First-principles data

LAK on r2SCAN geometries gives Ti-substituted InP (F-43m, 3.12% Ti occupancy on the In site, 6.1×10²⁰ cm⁻³) (dopants neutral and periodically arranged, cell fixed at undoped r2SCAN+rVV10, Wyckoff site symmetry -42m, no SOC) (remark: not checked against measurements; another form is close in energy, and other methods may prefer it) a mean energy of the minority-spin Ti d level in the conduction band relative to the VBM of 2.39 eV, a minority-spin Ti d resonant band minimum in the conduction band relative to the VBM of 1.94 eV, a top of the spin-minority Ti d states lying in the conduction band relative to the valence band maximum of 3.08 eV, an electron occupancy of the spin-down (minority) Ti d level in the conduction band of 0.0 % and a fraction of the minority-spin Ti d conduction-band state localized on Ti of 55 %.